Calculated properties

Within r²SCAN, rhombohedral InBN$_2$ [R3m, #160] is found to have a mean electron mass of 0.19 m_e.